Computed values

r2SCAN meta-GGA run on wurtzite AlN in P63mc, Zr on Al's site next to interstitial N, charge -2, Cs symmetry, local vibrational mode: the 3rd highest of 3, mostly of atoms other than the defect's N finished: isotope shift of the harmonic wavenumber (¹⁵N in place of ¹⁴N at the defect's N) = -2.1 cm-1, isotope shift of the harmonic wavenumber (¹⁵N in place of ¹⁴N at an N 2.31 Å from the defect's N) = -25.6 cm-1
r2SCAN meta-GGA run on zinc-blende Si0.5Ge0.5 in F-43m, Sb_Si-O_i, an ordered alloy, charge -1, Cs symmetry, local vibrational mode: the highest of 8, an asymmetric Si-O-Si stretch finished: isotope shift of the harmonic wavenumber (¹⁸O in place of ¹⁶O at the defect's O) = -29.8 cm-1
r2SCAN meta-GGA run on ferroelectric orthorhombic HfO2, V_Hf-H_i, charge -1, C1 symmetry, local vibrational mode: the 3rd highest of 3, mainly a stretch of O-O (remark: its lab check passed, but had no case like this) finished: isotope shift of the harmonic wavenumber (¹⁸O in place of ¹⁶O at the defect's O) = -25.4 cm-1, isotope shift of the harmonic wavenumber (¹⁸O in place of ¹⁶O at an O 1.49 Å from the defect's O) = -22.1 cm-1
r2SCAN meta-GGA run on zinc-blende AlAs, O_As center, charge -1, Cs symmetry, local vibrational mode: the 2nd highest of 8 finished: isotope shift of the harmonic wavenumber (¹⁸O in place of ¹⁶O at the defect's O) = -8.5 cm-1